gas-phase reaction Ru(EtCp)(dmpd) + H2 → Ru(dmpd)H + EtCpH, dmpd: 2,4-dimethylpentadienyl by ωB97M(2)//PBE0-D3(BJ) (remark: not checked against measurements; the saddle lies below the separated products; oxidative addition wasn't searched) -> single-step enthalpy barrier at 298 K from separated reactants 204.3 kJ/mol
surface reaction CH2CHCHCO* + O* ⟶ CHCHCHCO* + OH* on the Rh(111) slab by harmonic transition-state theory on rev-vdW-DF2 (remark: this method missed its lab check on barriers) -> log10 of the forward rate constant in s⁻¹ at 200 °C, per site at unit coverages -1.8, log10 of the forward rate constant in s⁻¹ at 300 °C, per site at unit coverages 0.8, log10 of the forward rate constant in s⁻¹ at 400 °C, per site at unit coverages 2.6, log10 of the reverse rate constant in s⁻¹ at 300 °C, per site at unit coverages 2.6
SiBr3CH3* → SiBr2CH3* + Br* on the Si-terminated tetragonal WSi2(112) surface by harmonic transition-state theory on RPBE//rev-vdW-DF2 -> log10 of the reverse rate constant in s⁻¹ at 300 °C, per site at unit coverages -6.1, log10 of the reaction probability per gas-surface collision at 300 °C -13.2
CCHCCHCHCC* dissociation into CHCCHCHCC* and C* on Ru(10-11) by rev-vdW-DF2 (remark: this method missed its lab check) -> energy barrier for the surface reaction from the adsorbed initial state 0.95 eV
bare Mo(110), reaction Hf(NMe2)4 → C8H23HfN4* + H* (by C-H scission; Hf(NMe2)4 = tetrakis(dimethylamido)hafnium) at a full inhibitor layer of pyridine (bound by pyridine → C5H4N* + ½ H2; 4.6 per nm²), 1.54 nm² cell, gas at 10 Pa by transition-state theory on optB88-vdW//r²SCAN+rVV10 (remark: not checked against measurements; a product has no bond to the surface, and might desorb; assumes that the H is carried off; with estimated vibrations) -> log10 of the site-normalized net reaction rate in s⁻¹ at 150 °C, with competing channels neglected -21.0, log10 of the site-normalized net reaction rate in s⁻¹ at 250 °C, with competing channels neglected -18.2, log10 of the site-normalized net reaction rate in s⁻¹ at 350 °C, with competing channels neglected -16.2
AlIr (#221), freestanding nanowire (growth direction [110], diameter 1.21 nm), periodic Al18Ir18 cell of 36 atoms, current parallel to the wire, at 300 K by RPBE on rescaled r²SCAN geometries (remark: not checked against measurements; functionals differ widely on its moments) -> ballistic Landauer conductance 10.5 G₀, ballistic conductance per unit area 0.696 ×10¹⁵ S/m², per-area ballistic conductance ratio (G/A)/(G/A)_bulk 2.17, relative conductivity σ/σ_bulk (constant-τ approximation, same τ for both) 0.865, percentage of ballistic conductance carried by majority-spin electrons 49 %
CH3CH(CH2)NCHCNC(CH2)CH3* -> CH3CH(CH2)NCHCNC(CH2)CH2* + H* on δ-Ni2Si(100) with Ni termination, in the b < a < c setting by harmonic transition-state theory on rev-vdW-DF2 (remark: this method missed its lab check on barriers) -> log10 of the forward rate coefficient in s⁻¹ at 200 °C 4.0, log10 of the forward rate coefficient in s⁻¹ at 300 °C 5.5, log10 of the forward rate coefficient in s⁻¹ at 400 °C 6.5, log10 of the reverse rate constant in s⁻¹ at 300 °C, per site at unit coverages 7.5
amorphous In-Ga-Zn oxide (In:Ga:Zn = 3:1:2), In atom (bonded to 5 O; 3.97 Å from the defect) at an O vacancy holding two H (charge +2; as one H on metal and a hydroxyl; the missing O was bonded to 2 In, 1 Ga and 1 Zn; nearest metals In at 2.0 Å, In at 2.2 Å, Ga at 2.2 Å, Zn at 2.9 Å and Ga at 3.4 Å) by LAK on r²SCAN geometries (remark: such values missed their lab check, which had only other elements; a learned potential made the glass) -> C_Q (e²qQ/h) of ¹¹⁵In -220 MHz
monoclinic HfO2, Si_{Hf}–H_{i} complex, charge 0, spin 1/2, about C1 symmetry, nucleus: Hf with 7 O at 2.04 to 2.24 Å, 3.37 Å from the atom with the most spin by PBEsol on HSE06 geometries (remark: this charge is never the stable one) -> net unpaired spin inside the atomic Voronoi polyhedron 0.008 electrons
amorphous SiO2 surface with an OH density of 4.1 nm⁻², reaction O-H* + AlMe2(OiPr) → O-AlMe(OiPr)* + CH4 (AlMe2(OiPr) = isopropoxodimethylaluminium), slab cell with a surface area of 1.45 nm² by r²SCAN+rVV10 (remark: not checked against measurements; one patch of a glass that a learned potential made; the gaseous product is hardly bound there; the slab has a lower form) -> reaction energy to the adsorbed products, relative to the separated reactants -2.44 eV
Zn0.67Mg0.33O (wurtzite), Y content 8.33% of cation sites, compensating cation vacancies 4.17% of cation sites, fully relaxed Zn26Mg16Y4O48 supercell, one special quasi-random structure by r2SCAN meta-GGA (remark: not checked against measurements) -> a-axis length 3.274 angstrom, cell length c 5.185 angstrom
amorphous In-Zn-O with In:Zn = 1:5, O atom (bonded to 1 In and 3 Zn; 3.91 Å from the defect) at an O vacancy (charge +2; the missing O was bonded to 4 Zn; nearest metals Zn at 2.0 Å, Zn at 2.4 Å, Zn at 2.4 Å, Zn at 2.5 Å and Zn at 3.2 Å) by r2SCAN meta-GGA (remark: not checked against measurements; a learned potential made the glass; includes a lasting rearrangement of the glass; without the cell's charged background, about 0.2 eV higher per unit of positive charge; with the core hole its sign may differ) -> O 1s binding energy shift without final-state effects, relative to the O average in the defect-free film 0.05 eV, O 1s binding energy shift in the initial-state approximation, relative to the same atom without the defect 0.44 eV
Ir (#225), migration of a substitutional Ge impurity atom into a neighboring V_Ir, jump vector (0, 0.5, 0.5) in fractional coordinates, jump length 2.72 Å by r2SCAN meta-GGA (remark: not checked against measurements) -> energy barrier E_b 0.16 eV
SiH2OCH3* → CH3O* + SiH2* on Si-terminated NbSi2(10-12) by r²SCAN+rVV10//rev-vdW-DF2 (remark: not checked against measurements; the surface itself rearranges) -> energy change of the surface reaction, each species adsorbed on its own -0.36 eV
gaseous Ru(CO)3(OH2)⁺, doublet, cation of: aquatricarbonylruthenium by ωB97X-D3(BJ) -> ∠(C–Ru–O)_max 180 degrees
glassy InGaZnO4, O atom (bonded to 1 In and 2 Ga; 3.37 Å from the defect) at interstitial H (charge -1; as a hydroxyl; nearest metals Zn at 2.2 Å, Ga at 2.2 Å, Ga at 2.6 Å, Zn at 2.8 Å and In at 3.1 Å) by r2SCAN meta-GGA (remark: not checked against measurements; a learned potential made the glass; metals trap two of the electrons, and in HSE06 such forms are almost never as stable as charge +1; includes a lasting rearrangement of the glass; without the cell's charged background, about 0.2 eV higher per unit of positive charge; with the core hole its sign may differ) -> O 1s binding energy shift without final-state effects, relative to the O average in the defect-free film -0.18 eV, O 1s binding energy shift in the initial-state approximation, relative to the same atom without the defect -0.21 eV